| formula | symmetry | system | method | remark | result |
|---|---|---|---|---|---|
| monoclinic hafnium oxide | - | C interstitial defect (C$_\text{i}$), charge +2, C1 symmetry, local vibrational mode: the 3rd highest of 3, mostly of atoms other than the defect's C | HSE06 at r²SCAN's lattice | its lab check passed, but had no case like this; may lie within the host's longitudinal optical band | harm. freq. 856 cm-1 |
| cubic indium oxide | - | native O interstitial (O$_\text{i}$), charge +1, C1 symmetry, local vibrational mode: the only one, mainly a stretch of O-O | RPBE at r²SCAN's lattice | its lab check passed, but had no case like this | harm. freq. 973 cm-1 |
| Si(100)-(2×1) with the dangling bond of each dimer atom saturated by H | - | band of the antisymmetric Mo-O stretch of O bonded to Mo (one mode per cell) at the reacting site after the step Si-H* + MoO2Cl2 → Si-MoO2Cl* + HCl, cell area 1.2 nm² | r²SCAN+rVV10 | the product may have lower forms | harm. freq. 969 cm-1; harmonic vibrational frequency upon H-to-D isotopic substitution 969 cm-1 |
| α-cristobalite SiO2(101) with 4.9 single silanols per nm² | - | band of the bend of OH bonded to Si (mixed with the motion of the slab's own bonds; Si-O stretch of OH bonded to Si; 2 modes per cell) at the reacting site before the step O-H* + Hf(MeCp)2Me(OMe) → O-Hf(MeCp)2(OMe)* + CH4, 1.6 nm² cell | DFT-PBEsol | such values missed their lab check in r2SCAN+rVV10 | intensity-weighted band centre (harmonic) 991 cm-1 |
| wurtzite GaN | P63mc | Mg on Ga's site next to Sc on Ga's site, charge -1, Cs symmetry, local vibrational mode: the 3rd highest of 3, in a phonon gap | DFT-r2SCAN | its lab check passed, but had no case like this | harm. freq. 369 cm-1; harmonic wavenumber ν̃ of the ²⁶Mg-labelled defect (²⁶Mg replacing ²⁴Mg) 364 cm-1 |
| β-Si$_{3}$N$_{4}$(0001) with 6.0 NH$_{2}$/nm² and 6.0 NH/nm² | - | band of the skeletal bend at C bonded to Mo and O (mixed with the skeletal bend at Mo bonded to five C and N; the higher in wavenumber of 2 such; 2 modes per cell) at the reacting site after the step Mo(CO)6 → Mo(CO)5* + CO, cell area 1.5 nm² | r²SCAN+rVV10 | such values missed their lab check in r2SCAN+rVV10; the product may have lower forms | intensity-weighted band centre (harmonic) 547 cm-1; harmonic vibrational frequency upon H-to-D isotopic substitution 548 cm-1 |
| 4H-silicon carbide | P6$_{3}$mc, hexagonal | H interstitial defect paired with C on the Si site (H$_\text{i}$–C$_\text{Si}$), 4H polytype, charge 0, Cs symmetry, local vibrational mode: the 3rd highest of 5, a bend or wag of H across its bond to C | DFT-r2SCAN | - | harm. freq. 1015 cm-1; harmonic vibrational wavenumber after ¹²C → ¹³C isotopic substitution of the defect's C 1014 cm-1; harmonic LVM frequency ω with ¹³C instead of ¹²C at one C neighbor 1.10 Å from the defect H atom 1005 cm-1 |
| α-alumina | R$\bar{3}$c, rhombohedral | C incorporated on the Al sublattice paired with C incorporated on the Al sublattice (C$_\text{Al}$–C$_\text{Al}$), charge +2, Ci symmetry, local vibrational mode: the 3rd highest of 6, shared by the defect's C and C | HSE06 at r²SCAN's lattice | its lab check passed, but had no case like this | harm. freq. 1375 cm-1 |